added Co atom in a-LaAlO₃, charge 0 e, most stable site in each amorphous cell, cell-averaged
functional: DD-PBE0 on r2SCAN geometries
remark: not checked against measurements; a learned potential made the glass
E_sol (ref. free Co atom): -1.03 eV

ZB AsGa, nearest-neighbor V_As–Sn_Ga pair, overall spin moment 0 μB when the defect charge is 0, 1 μB when it is -1
functional: HSE06 hybrid DFT
remark: the same atoms are lower as another defect; such energies were too low in their lab check
vertical optical ionization energy, electron to the conduction band, initial charge state -1: 0.57 eV
vertical emission energy for radiative hole capture at charge state -1: 0.78 eV

monoclinic HfO₂, nearest-neighbor Fᵢ–Ti_Hf pair, charge -1, atom: Ti with 7 O at 1.86 to 2.49 Å, part of the defect
functional: r2SCAN meta-GGA
ground-state q_Bader(Ti): 2.30 e

reaction AlH3(N(CH3)3)* → AlH2(N(CH3)3)* + H* on Al/Rh-terminated RhAl(110) precovered with 11.9 F per nm², lateral cell area: 1.01 nm²
functional: r2SCAN+rVV10//rev-vdW-DF2
remark: the same calculation in rev-vdW-DF2 missed its lab check on clean surfaces' barriers; the layer has a lower arrangement that the search missed; the saddle has no imaginary mode on a rigid slab; the surface itself rearranges; counts from the reactant's rearranged layer; may include a further rebuilding of the surface; the saddle is mainly another motion than the bond's breaking; the clean surface's value is doubtful
ETS(covered) − ETS(clean), both relative to the gas phase: -1.10 eV